Computed values

With r²SCAN+rVV10, we obtain for UNI (#129) (remark: the magnetic order is undecided) a maximum local magnetic moment of 1.61 μ_B, a magnetisation μ0M of 0.32 T, an absolute value of the spin polarization at EF of 100 % and an E(lowest non-FM order) − E(FM) of 0.0 meV per magnetic atom.
Calculations on InSc2Cl3F4 (#71) with r²SCAN+rVV10 yield a bulk modulus K of 32 GPa.
With r2SCAN, we obtain for SnNi9 (#123) (remark: the magnetic order is undecided) a net spin moment of 0.49 μB/atom.
With r2SCAN, we obtain for BaIr2GeSi (P4/nmm) an average volume per atom of 20.9 Å³/atom.
Experiment gives RuS2 (Pa-3) a cohesive energy of 4.88 eV per atom. Experiment gives RuS2 (pyrite, Pa-3) a density of 6.23 g/cm³. With r2SCAN, we obtain for ruthenium disulphide (#119) a calculated density of 5.19 g/cm^3, a ΔE vs. competing phases of 278 meV/atom and an atomization energy per atom of 4.49 eV atom⁻¹.
Calculations on MnMgLi2F6 (#146) with r²SCAN+U yield a bulk modulus K of 73 GPa.
With r2SCAN, we obtain for Bi2MnTe4 (R-3m) a calculated density of 7.03 g/cm^3, a ΔE vs. competing phases of 18 meV/atom and an atomization energy per atom of 2.75 eV atom⁻¹.
Experiment gives AlZr3 (Pm-3m) a density of 5.971 g/cm³ (X-ray density). With r2SCAN, we obtain for L12 AlZr3 a calculated density of 5.95 g/cm^3, a ΔE vs. competing phases of -11 meV/atom, an atomization energy per atom of 5.47 eV atom⁻¹ and a N(EF) of 0.68 per eV per atom.
With r2SCAN, we obtain for SnPt2U2 (#136) (remark: the magnetic order is undecided) a maximum local magnetic moment of 2.17 μ_B, a magnetisation μ0M of 0.01 T, an absolute value of the spin polarization at EF of 24 % and an E(lowest non-FM order) − E(FM) of -7 meV per magnetic atom.
Calculations on FeMnCr2P4 (#9) with r2SCAN yield a calculated density of 5.63 g/cm^3, an atomization energy per atom of 4.05 eV atom⁻¹ and a N(EF) of 0.385 per eV per atom.
With r²SCAN+U+rVV10, we obtain for MnH2F4 (Fdd2) a net spin moment of 0.00 μB/atom.
Calculations on CsFeZnP2 (P21/c) (transition: Néel) with r²SCAN linear response, Monte Carlo yield a Néel temperature from linear-response theory of 714 K.